Computed values

Formula, System, Functional, Remark, Bond distance R(Al–Cl) [Å], min. Al-O bond length (to surface) [Å], d_max(Al–O) to the surface [Å], z − z(top heavy atom of the adsorbate-free surface) [Å]
α-cristobalite SiO2(101) with 4.9 single silanols per nm², "Al atom (in AlCl; bonded to Cl, and to 3 O of the surface) of the adsorbed product of the step O-H* + O-AlCl2* → (O)2AlCl* + HCl (earlier: AlCl3 monomer binds at O-H and loses Cl as HCl), coverage 0.61 per nm²", r²SCAN+rVV10, the product may have lower forms, 2.11, 1.73, 1.93, 0.2